DFT results

PW6B95-D3(BJ)//ωB97X-D3(BJ) predicts that the ligand redistribution SiCl(CH₃)₃(g) + Zn(C₂H₅)₂(g) → Si(CH₂CH₃)(CH₃)₃(g) + Zn(C₂H₅)Cl(g) (remark: not checked against measurements) has a heat of reaction ΔH at 298 K of -55.2 kJ/mol.